{"formula": "amorphous Ga-Zn oxide (Ga:Zn = 1:1)", "case": "O atom (bonded to 2 Ga and 2 Zn; 2.92 Å from the defect) at interstitial H (charge +1; as a hydroxyl; nearest metals Zn at 2.3 Å, Ga at 2.6 Å, Ga at 2.6 Å, Zn at 2.6 Å and Zn at 2.7 Å)", "xc": "LAK on r²SCAN geometries", "remark": "such values missed their lab check; a learned potential made the glass", "¹⁷O quadrupolar coupling constant C_Q [MHz]": 3.15}
{"formula": "Cr at the Σ5 (310)[001] symmetric tilt grain boundary in fcc Cu", "case": "one solute atom per 0.81 nm²", "xc": "PBEsol", "remark": "the same calculation in r2SCAN missed its lab check", "E_seg,min (from a bulk Cu substitutional site, negative if bound) [eV]": -0.49}